Formula & Space group & Case & Theory & Result & measured \\
\hline
tetragonal ordered Cd₀.₅Zn₀.₅Se & No. 115 & - & r2SCAN+D3(BJ)-ATM & volume per atom 25.3 Å³/atom & - \\
trigonal ordered MgS₀.₃₇₅Se₀.₃₇₅Te₀.₂₅ & No. 156 & - & DFT (LDA) & m_e* 0.21 m_e & - \\
FePdB2 & Pmc21 & - & DFT-PBE & volume per atom 9.2 Å³/atom & - \\
hexagonal YAlO3 & P63/mmc & - & DFT-PBEsol & heat of formation -3.32 eV per atom & YAlO3 (perovskite, Pnma): formation enthalpy -1813.4 kJ/mol (298 K) \\
trigonal ordered Mg₀.₇₅Zn₀.₂₅Se & No. 156 & - & DFT-PBEsol & density ρ 3.742 g/cm^3; ⟨d_NN⟩ 2.518 Å; unit-cell parameter a 4.147 Å; length of lattice vector c 13.54 Å; mean Mg-site bond distance (CN = 4) 2.555 Å & - \\
hexagonal Mo₂CrTaN₄ & No. 187 & - & PET-OMat-S (machine-learned potential) & volume per atom 9.9 Å³/atom & - \\
trigonal Si₃P₄ & No. 159 & - & PET-OMat-S (machine-learned potential) & G_VRH 34.95 GPa; E_VRH 88.53 GPa; elastic tensor component C11 116.5 GPa; elastic tensor component C12 41.69 GPa; elastic tensor component C13 32.30 GPa; elastic tensor component C33 123.3 GPa & - \\
tetragonal AlCuCo & No. 107 & - & DFT-PBEsol & average band velocity magnitude at E_F 3.997 10⁵ m/s; G_VRH 80.07 GPa; E_VRH 208.2 GPa; elastic tensor component C11 237.9 GPa; elastic tensor component C12 138.8 GPa; elastic tensor component C13 151.7 GPa & - \\
MgRuPBi & R3m & - & DFT-PBE & density of states N(E) averaged over approximately E_F ± 0.2 eV 0.604 states/eV per atom; average band velocity magnitude at E_F 4.767 10⁵ m/s & - \\
monoclinic In₂B₃N₅ & No. 5 & - & DFT-PBEsol & mean In-site bond distance (CN = 4) 2.219 Å & - \\
NbPBr & P-6m2 & on the lattice of NbPCl & rev-vdW-DF2 & density of states N(E) averaged over approximately E_F ± 0.2 eV 0.377 states/eV per atom & - \\
Ba2TiSnO6 & P4/mmm & on the lattice of Sr2TiSnO6 & DFT-PBE & m_e* 0.66 m_e & - \\